First-principles data

Na₂YAgI₅Br (P1) by PET-OMat-S (machine-learned potential) -> lowest zone-center optical phonon frequency (negative if imaginary) 23.92 cm^-1
LiCuGa₂Se₂S₂ (C2), +1.2% equibiaxial strain in (010) by PET-OMat-S+D3(BJ) (machine-learned potential) -> lowest zone-center optical phonon frequency (negative if imaginary) 69.01 cm^-1
InMnSn (P4/nmm) by PET-OMat-S (machine-learned potential) -> lowest zone-center optical phonon frequency (negative if imaginary) 58.79 cm^-1
RbBeP (P6̄m2), keeping the RbBeAs lattice by PET-OMAD-S (machine-learned potential) -> lowest zone-center optical phonon frequency (negative if imaginary) 104.3 cm^-1